Calculated properties

Compound; System; Method; Remark; Result
a free-standing (111) film of 10 cation layers cut from monoclinic (P21/c) Hf0.5Zr0.5O2; Hf and Zr in alternate planes, bare; r2SCAN+rVV10; not checked against measurements; "mean M–(μ_2-O) bond distance on the face with the higher vacuum energy level 2.00 angstrom; average Bader charge of O bonded to 2 cations at the surface with the higher vacuum level -1.25 e; mean M–(μ_3-O) bond distance on the face with the higher vacuum energy level 2.15 angstrom; average Bader charge of O bonded to 3 cations at the surface with the higher vacuum level -1.33 e; mean M–(μ_4-O) bond distance on the face with the higher vacuum energy level 2.21 angstrom; average Bader charge of O bonded to 4 cations at the surface with the higher vacuum level -1.34 e"
antipolar o-ZrO2 (001) film (Pbca, freestanding, 6 cation layers thick); hkl relative to a 10.1 Å × 5.3 Å × 5.1 Å cell, unpassivated; r2SCAN+rVV10; not checked against measurements; "mean bond length of surface oxygen with 2 cation neighbours 2.00 angstrom; average Bader charge on surface O atoms bonded to 2 cations -1.27 e; mean bond length of surface oxygen with 3 cation neighbours 2.14 angstrom; average Bader charge on surface O atoms bonded to 3 cations -1.33 e; mean bond length of surface oxygen with 4 cation neighbours 2.25 angstrom; average Bader charge on surface O atoms bonded to 4 cations -1.36 e"
free-standing (101)-oriented film of polar orthorhombic HfO2 (Pmn21, 6 cation layers thick); surfaces labeled by the direction of P in the as-cut film, nothing adsorbed, axes of the 3.4 × 5.1 × 3.8 Å cell; r2SCAN+rVV10; "not checked against measurements; the film left that phase as it relaxed, and what it became depends on the search"; "average metal–oxygen bond distance for O bonded to 2 cations at the negatively poled surface 2.02 angstrom; mean net atomic charge from Bader analysis for oxygen bonded to 2 cations on the face at the negative end of the polarisation -1.27 e; average metal–oxygen bond distance for O bonded to 3 cations at the negatively poled surface 2.05 angstrom; mean net atomic charge from Bader analysis for oxygen bonded to 3 cations on the face at the negative end of the polarisation -1.28 e; average metal–oxygen bond distance for O bonded to 4 cations at the negatively poled surface 2.23 angstrom; mean net atomic charge from Bader analysis for oxygen bonded to 4 cations on the face at the negative end of the polarisation -1.36 e"